First-principles data

## brownmillerite In2Ba2O5, +0.5% (001) biaxial strain
PBEsol results
energy difference ΔE with respect to the unstrained lattice: 0.419 meV/atom
direction-averaged in-plane stress σ_ip (positive for tension): 0.903 GPa

## YZnAl (space group P63/mmc), -3.6% biaxial strain in the (0001) plane
PBEsol results
energy difference ΔE with respect to the unstrained lattice: 28.20 meV/atom
direction-averaged in-plane stress σ_ip (positive for tension): -6.590 GPa

## tetragonal Ni2PtCo3 (space group I41/amd, #141), +2.4% (001) biaxial strain
PET-OMat-S (machine-learned potential) results
energy difference ΔE with respect to the unstrained lattice: 8.493 meV/atom
direction-averaged in-plane stress σ_ip (positive for tension): 4.812 GPa

## tetragonal SnGa2Te (space group I-42d, #122), +3% axial strain in the [100] direction
PET-OMat-S (machine-learned potential) results
energy difference ΔE with respect to the unstrained lattice: 3.093 meV/atom
uniaxial stress (+ tensile, − compressive): 1.068 GPa

## monoclinic AlCd2AgSe4 (space group Cm, #8), -3% axial strain in the [100] direction
PET-OMat-S (machine-learned potential) results
energy difference ΔE with respect to the unstrained lattice: 3.271 meV/atom
uniaxial stress (+ tensile, − compressive): -1.205 GPa

## trigonal ZrCaSeO6 (space group P312, #149), +1.6% equibiaxial strain in (11-20), other strain components zero
PBEsol results
energy difference ΔE with respect to the unstrained lattice: 3.840 meV/atom
direction-averaged in-plane stress σ_ip (positive for tension): 3.344 GPa

## Ag2HgPbS2Te2 (space group C2), +2% uniaxial strain along [010], other dimensions held
MACE-MPA-0 (machine-learned potential) results
energy difference ΔE with respect to the unstrained lattice: 1.727 meV/atom
uniaxial stress (+ tensile, − compressive): 0.889 GPa

## tetragonal CuAuPt4Co2 (space group P4mm, #99), -3% (110) biaxial strain
EAM (force field) results
energy difference ΔE with respect to the unstrained lattice: 15.86 meV/atom
direction-averaged in-plane stress σ_ip (positive for tension): -6.454 GPa

## wurtzite CdTe, +0.8% (10-10) biaxial strain
MACE-MPA-0+D3(BJ) (machine-learned potential) results
energy difference ΔE with respect to the unstrained lattice: 0.705 meV/atom
direction-averaged in-plane stress σ_ip (positive for tension): 0.402 GPa

## rhombohedral Cu4Fe3 (space group R3, #146), +4.5% (10-10) biaxial strain
PET-OMat-S (machine-learned potential) results
energy difference ΔE with respect to the unstrained lattice: 31.61 meV/atom
direction-averaged in-plane stress σ_ip (positive for tension): 9.054 GPa

## cubic Fe4ReV (space group F-43m, #216), +2% equibiaxial strain in (001), other strain components zero
MACE-MPA-0 (machine-learned potential) results
energy difference ΔE with respect to the unstrained lattice: 14.27 meV/atom
direction-averaged in-plane stress σ_ip (positive for tension): 8.968 GPa

## ZrTiTa12W2 (space group Fm-3), +1% uniaxial strain along [110]
EAM (force field) results
energy difference ΔE with respect to the unstrained lattice: 0.710 meV/atom
uniaxial stress (+ tensile, − compressive): 1.207 GPa

## trigonal BiIn5Ag2Ni2 (space group P3m1, #156), -1.5% (0001) biaxial strain
SevenNet-0 (machine-learned potential) results
energy difference ΔE with respect to the unstrained lattice: 2.028 meV/atom
direction-averaged in-plane stress σ_ip (positive for tension): -1.048 GPa

## orthorhombic Co6TiTa (space group Pmm2, #25), +1% (001) biaxial strain
EAM (force field) results
energy difference ΔE with respect to the unstrained lattice: 1.938 meV/atom
direction-averaged in-plane stress σ_ip (positive for tension): 2.471 GPa

## tetragonal Cr4W4Ta (space group I4/mmm, #139), +2% (001) biaxial strain
r2SCAN results
remark: doubtful
energy difference ΔE with respect to the unstrained lattice: 17.82 meV/atom

## PtPdSi2 (space group P21/m), +2.4% biaxial strain in the (010) plane
r2SCAN results
remark: doubtful
energy difference ΔE with respect to the unstrained lattice: 11.33 meV/atom

## tetragonal Ga2Mn5Ge (space group I-4m2, #119), +2% equibiaxial strain in (001), other strain components zero
MACE-MPA-0 (machine-learned potential) results
remark: not the ground state
energy difference ΔE with respect to the unstrained lattice: 8.139 meV/atom
direction-averaged in-plane stress σ_ip (positive for tension): 4.762 GPa

## Sn9Ge3Si8 (space group C2), -1% uniaxial strain along [001]
BEEF-vdW results
energy difference ΔE with respect to the unstrained lattice: 0.593 meV/atom
uniaxial stress (+ tensile, − compressive): -0.640 GPa

## MgZnO2 (space group Cm), +0.8% biaxial strain in the (001) plane
r2SCAN results
energy difference ΔE with respect to the unstrained lattice: 0.876 meV/atom
direction-averaged in-plane stress σ_ip (positive for tension): 1.548 GPa

## orthorhombic C12H8O4S4 (space group C2221, #20), +2.4% equibiaxial strain in (001), other strain components zero
rVV10 results
energy difference ΔE with respect to the unstrained lattice: 2.125 meV/atom
direction-averaged in-plane stress σ_ip (positive for tension): 1.090 GPa

## orthorhombic Sn3Pd (space group Cmce, #64), +3% equibiaxial strain in (100), other strain components zero
PET-OMat-S (machine-learned potential) results
energy difference ΔE with respect to the unstrained lattice: 18.46 meV/atom
direction-averaged in-plane stress σ_ip (positive for tension): 3.734 GPa

## orthorhombic Cu2LuSi (space group Cmcm, #63), +1% (100) biaxial strain
PET-OMat-S (machine-learned potential) results
energy difference ΔE with respect to the unstrained lattice: 1.480 meV/atom
direction-averaged in-plane stress σ_ip (positive for tension): 1.489 GPa

## hexagonal AlPO4 (space group P6422, #181), +2% (0001) biaxial strain
SevenNet-0 (machine-learned potential) results
energy difference ΔE with respect to the unstrained lattice: 3.885 meV/atom
direction-averaged in-plane stress σ_ip (positive for tension): 2.162 GPa

## cubic Al12Mn (space group Im-3, #204), -0.75% (001) biaxial strain
MACE-MPA-0 (machine-learned potential) results
energy difference ΔE with respect to the unstrained lattice: 0.759 meV/atom
direction-averaged in-plane stress σ_ip (positive for tension): -1.052 GPa